* a free-standing (100) film of 4 cation layers cut from polar orthorhombic (Pca21) ZrO2, polar axis c, with 2 H2O taken up on each face per 26 Å² cell: LDA on r²SCAN+rVV10 geometries (remark: the same calculation in r2SCAN+rVV10 missed its lab check; the bare film is only metastable) integral adsorption energy per H2O, starting from the uncovered film (negative for exothermic uptake) -2.015 eV
* freestanding Hf0.5Zr0.5O2 membrane with (011) faces and 8 cation layers, derived from the polar oIII polymorph (Pca2_1), polar axis along c, alternating Hf and Zr planes, 3 H2O adsorbed on each surface and 1 H⁺ transferred from the positive to the negative surface per 37 Å² cell: PBEsol on r²SCAN+rVV10 geometries (remark: not checked against measurements; the bare film is only metastable) total adsorption energy E_ads of H2O per cell, referenced to the clean film (negative = exothermic) -8.902 eV
* a free-standing (001) film of 6 cation layers cut from polar orthorhombic (Pca21) HfO2, polar axis c, with 1 × (O replaced by 2 F) on each face per 26 Å² cell, faces named by its polarization as cut: r²SCAN+rVV10 (remark: not checked against measurements; the film left that phase as it relaxed, and what it became depends on the search; rough, as the bare film leaves this phase) E_sub per substitution of 2 F for one O on the pristine slab, using HF and producing H2O (negative when energetically favoured) -2.960 eV